First-principles data

According to GGA-PBEsol, HgZnSTe (space group I2₁2₁2₁) (+1.5% [001] uniaxial strain) has a volume per atom of 26.3 Å3/atom.